Simulation summary

cubic SnWO4, substitutional Al impurity at the Sn site, 1 in 4 by PBEsol → net spin magnetisation per cell 0.999 μB, maximum atom-resolved spin moment 0.208 μB
Sn2Pt9Hf (P4/mmm, tetragonal) by PBEsol → density of states within about 0.4 eV of the Fermi energy 0.309 states/eV per atom
Y2SbTe (R-3m, rhombohedral) by PBEsol → ΔE_f -1.3 eV atom⁻¹
IrTi, (010) film, about 8 Å thick ({110} on the underlying tetragonal axes), with Ni for the outermost Ir by r2SCAN → work function φ 4.1 eV
(110)-oriented Pt4RhV5 surface (P4/mmm, tetragonal), 3.8 Å film by HSE12s → work function φ 4.8 eV
MoTiZr3C5 (Cm, monoclinic) by PBEsol → cell length a 5.539 angstrom, b lattice parameter 3.198 angstrom, length of lattice vector c 13.20 angstrom
ZnAuNb4C2 (P-6m2, hexagonal), neutral Zn on the Au site, 32-atom cell, from the pure elements by HSE06 (remark: doubtful: it includes the strain energy of another functional's geometry) → defect formation enthalpy ΔH_f 0.1 eV
CuAlSe2 (R3m), Pb substituting for Al, 1 in 7 by MS1 → density of states within about 0.4 eV of the Fermi energy 0.167 states/eV per atom
chalcopyrite SnMgSb2, substitutional In impurity at the Mg site, 1 in 10 by OFR2 (remark: doubtful: it includes the strain energy of another functional's geometry) → substitutional energy 0.6 eV
Cu2CoAlTi (Cmcm, orthorhombic) by MACE-MPA-0 (machine-learned potential) → cell volume per atom 13 Å³ per atom
germanium monophosphide (GeP) (R-3m, rhombohedral), sheet, 3 layers by HSE06+D3(BJ) → CBM depth below vacuum 4.5 eV
Al5CuMn4 (P4/mmm, tetragonal), neutral Mn-site vacancy (site 2 of 2), 40-atom cell by PBEsol → density of states within about 0.4 eV of the Fermi energy 0.545 states/eV per atom, spin polarization ratio near the Fermi energy -33.14 %, net spin magnetisation per cell 32.56 μB, maximum atom-resolved spin moment 2.320 μB